Q: What does HISS give for interstitial H near the interface of SiO2 on Si(001) under 1.5% biaxial compression (8.3 Å into the Si from interface 1, bonded to 2 Si at charge +1, bonded to 1 Si at charge -1) (remark: one site in one model; shallow levels aren't counted)?
A: The stable charge state at the Si VBM is 1 e and the stable charge state with the Fermi level at the conduction band minimum of Si is -1 e.

Task: estimate the HSE06 result for interstitial H near the interfaces of the HfO2/SiO2/Si(001) structure (1.6 Å into the amorphous SiO2 from interface 1, the upper (001) face of Si against SiO2, bonded to 1 Si at charge +1, bonded to 1 Si at charge -1) (remark: one site in one model; shallow levels aren't counted; probably a metastable form).
Answer: stable charge state at the Si VBM 1 e and stable charge state with the Fermi level at the conduction band minimum of Si -1 e

Task: estimate the HISS result for a near-interfacial N-DB (backed by 2 Si, H added) in the Si3N4/Si(001) stack (0.7 Å into the Si from interface 1) (remark: one site in one model; shallow levels aren't counted; a lower structure may be missing; includes a wider rearrangement of the stack).
Answer: stable charge state at the Si VBM 2 e and stable charge state with the Fermi level at the conduction band minimum of Si 0.00 e